Simulation summary

niobium substituting for hafnium near the interface of amorphous HfO₂ on amorphous SiO₂, 0.2 Å into the amorphous HfO2 from interface 2, at a site bonded to 7 O by r2SCAN meta-GGA (remark: one site in one model; the glass itself may hold the carrier; includes a wider rearrangement of the stack; not converged with the cell's size; the same calculation in HSE06 missed its lab check) -> E(-1/-3) − E_V, with E_V of amorphous HfO₂ 3.57 eV
cleavage of the In–Sb bond by HCl in water for the In(OH)₂(H₂O)-SbH₂ cluster model of InSb, 3 further explicit waters, etchant at 1 mol/L, its parts already together, a path on which the metal first binds the new group by LC-ωPBE-D3(BJ)/SMD//B3LYP-D4 (remark: this method missed its lab check; the vibrations don't confirm a saddle; includes the metal's uptake of water; the metal may hold too few waters) -> relative Gibbs energy of TS3 (In-Sb scission, 25 °C, separated reactants = 0) -1.4 kJ/mol
Si (space group No. 227), Si-site Bi impurity at the 90-degree Shockley partial dislocation, Burgers vector 1/6⟨112⟩, line along ⟨110⟩, glide plane (111), core structure: glide set, with the single-period reconstruction, one defect per 15.4 Å of line by HSE06 on r2SCAN geometries (remark: the same calculation in r2SCAN missed its lab check) -> segregation energy to the dislocation with E_F at VBM + 0.1 eV, sign chosen so that positive means attraction 0.45 eV, segregation energy to the dislocation with E_F at VBM + 0.98 eV, sign chosen so that positive means attraction 0.66 eV
reaction of SiF₃(OAl(OH)₂(H₂O)) with H₃PO₄ in water to give SiF₃(OP(O)(OH)₂) and Al(OH)₃(H₂O), undissociated molecules at 1 mol/L in pure water, no explicit solvent by LC-ωPBE-D3(BJ)/SMD//B3LYP-D4 (remark: checked against only a few measurements) -> change in Gibbs energy on reaction at 25 °C 52.3 kJ/mol